Calculated properties

formula & symmetry & method & result & experiment \\
\hline
CaNb$_{3}$O$_{6}$ & Immm & r2SCAN & density 5.65 g/cm³; energy above competing phases 12 meV/atom; cohesive energy 6.72 eV/atom & - \\
BeB2 & Cmcm & r2SCAN & density 2.21 g/cm³; energy above competing phases -37 meV/atom; cohesive energy 5.50 eV/atom; states at Fermi level 0.08 per eV per atom & BeB2 (phase not stated): density = 2.42 g/cm³ (theoretical density) \\